DFT results

We ran r2SCAN on ordered Si0.5Ge0.5 (Imm2) ((001)-plane biaxial strain: -2.4%, cell clamped out of plane) and found that its softest optical mode frequency at q = 0 (negative if unstable) is 102.7 1/cm.
We ran PET-OMAD-S (machine-learned potential) on rock-salt zirconium(IV) carbide ((110)-plane biaxial strain: +3%, cell clamped out of plane) and found that its softest optical mode frequency at q = 0 (negative if unstable) is 318.6 1/cm.
When VIr2Zn (P4/mmm) (pressure: 8 GPa) is calculated with r2SCAN, the softest optical mode frequency at q = 0 (negative if unstable) is 93.93 1/cm.
When TaCuGeSi (P4/nmm) is calculated with HSE06, the softest optical mode frequency at q = 0 (negative if unstable) is 86.09 1/cm.